First-principles data

Crystal	Space group	Theory	Lattice constant a [angstrom]	Unit-cell parameter c [angstrom]
Y<sub>2</sub>HfIr<sub>3</sub>	P4/mmm	r²SCAN	3.260	10.78